{"compound": "1L Ga2SSe2 (α-In2Se3 prototype, bottom→top Se-Ga-S-Ga-Se)", "system": "coherent polarization switching at fixed lattice, from fourfold-coordinated metal at the bottom and sixfold at the top, s = path length over all atoms", "method": "r²SCAN+rVV10", "remark": "not checked against measurements", "vacuum-to-vacuum electrostatic potential step (top minus bottom, s = 0.32 Å) [V]": -1.33, "vacuum-to-vacuum electrostatic potential step (top minus bottom, s = 0.63 Å) [V]": -1.19, "vacuum-to-vacuum electrostatic potential step (top minus bottom, s = 0.95 Å) [V]": -0.97, "vacuum-to-vacuum electrostatic potential step (top minus bottom, s = 1.27 Å) [V]": -0.72, "vacuum-to-vacuum electrostatic potential step (top minus bottom, s = 1.62 Å) [V]": -0.46, "vacuum-to-vacuum electrostatic potential step (top minus bottom, s = 1.98 Å) [V]": -0.22}